At the r²SCAN level, ScTi₂N₂ [Immm] shows a 3d orbital population per Sc atom (occupied states) of 1.8, a Sc 3d-band center vs. E_F (occupied states) of -2.20 eV, a 3d orbital population per Ti atom (occupied states) of 2.6, a Ti 3d-band center vs. E_F (occupied states) of -2.58 eV, a 2p orbital population per N atom (occupied states) of 4.2 and a N 2p-band center vs. E_F (occupied states) of -4.95 eV.

At the r²SCAN level, Ag3Zn4Al2 [C2/m] shows a formation energy per atom of 0.01 eV atom⁻¹.

At the r2SCAN+rVV10 level, Ba2InGa2As4 [C2/m] shows a Bader partial charge averaged over Ba sites of 1.32 e, a Bader partial charge averaged over In sites of 0.77 e, a Bader partial charge averaged over Ga sites of 0.59 e and a Bader partial charge averaged over As sites of -1.15 e.

At the r²SCAN level, Bi4V2O11 [P21/c] shows a slope of E_g versus pressure of -33.9 meV/GPa, a calculated volume deformation potential of the band gap a_V of 1.62 eV and a K of 47.8 GPa.